{"compound": "bare Ru(0001) versus methylated amorphous SiO2 (a model of SiOCH), with 2.8 Si-CH3 and 1.4 OH per nm²", "system": "initial uptake of tricarbonyl(2,3-dimethylbutadiene)ruthenium after the inhibitor aniline (100 Pa; a layer with a one-molecule gap in each cell wherever it stays), precursor at 10 Pa", "method": "transition-state theory on rev-vdW-DF2//r2SCAN+rVV10 (no better than guessing on published processes)", "remark": "this method missed its lab check on sticking probabilities; first steps on ideal surfaces, not a film's selectivity; one patch of a glass that a learned potential made; the limits are for a further step that takes 1 s or no time; the slab may have a lower form; this approach missed its lab check on selectivity; uptake on Ru(0001) may be too high; uptake on SiOCH is rough", "lower bound on log10 of the ratio of uptake rates, Ru(0001) to SiOCH, at 250 °C": 12.6, "lower bound on log10 of the ratio of uptake rates, Ru(0001) to SiOCH, at 350 °C": 11.6, "upper limit of the log10 uptake-rate ratio Ru(0001)/SiOCH at 250 °C": 15.0, "upper limit of the log10 uptake-rate ratio Ru(0001)/SiOCH at 350 °C": 14.0}